According to BEEF-vdW on rev-vdW-DF2 geometries, an ordered monolayer of the amine C12H27N (R-NH2 → RNH2*, R = dodecyl) on clean Ni(111) (3.85 molecules/nm², 1 per cell) (remark: not checked against measurements; uncertain by about 0.2 μB) has a change in the ferromagnetic slab's spin moment on coating of -0.2 μB per molecule.